MgO2 (Pa-3), uniaxial ε_[001] = +3%, ε_⊥ = 0
functional: PBEsol
lowest optical phonon at the zone centre (negative if imaginary): 211.1 cm⁻¹

InGa3AlN5 (R3m)
functional: HSE06
calculated band gap: 1.97 eV

Cd3HgSe2Te2 (P3m1)
functional: r²SCAN
remark: without LO-TO splitting
highest zone-center phonon frequency: 184 cm-1

CuAgGa2Se4 (I-4)
functional: PET-OMAD-S (machine-learned potential)
shear modulus (Hill average): 21.49 GPa
Young's modulus (Hill average): 57.80 GPa
highest zone-centre vibration of the computed cell: 241.8 cm⁻¹
energy of mixing from CuGaSe2 and AgGaSe2 in the I-42d structure: 8.617 meV/atom
Poisson's ratio (Hill average): 0.345
longitudinal speed of sound in a polycrystal: 3.992 km/s